Computed values

* tetragonal CaPb2Se3 in I4/mmm, constrained to the CaPb2S3 lattice: HSE calculated smallest direct gap 1.158 eV